First-principles data

transition-state theory on ωB97M-V//r2SCAN+rVV10 predicts that tetrakis(dimethylamido)hafnium adsorbed on a full inhibitor layer of aniline (bound by aniline → C6H6N* + H*; 1.7 per nm²), less one molecule per cell, on clean, unfunctionalized surface of amorphous HfO2 (cell footprint 1.19 nm²) (remark: not checked against measurements; one patch of a glass that a learned potential made; the reference layer relaxed to a lower form; with estimated vibrations) has an Arrhenius activation energy for molecular desorption (250 °C) of 3.37 eV, a lg(k_des/s⁻¹), molecular desorption, T = 150 °C of -17.2, a lg(k_des/s⁻¹), molecular desorption, T = 250 °C of -9.5 and a lg(k_des/s⁻¹), molecular desorption, T = 350 °C of -4.3.